Simulation summary

Ge1 O4 Te1 [P2_1/m] | the RPA on parting layers (on PBEsol's orbitals, with r2SCAN+D4's spacing and relaxation) | exfoliation energy per unit area at the RPA level: 25.2 meV Å⁻²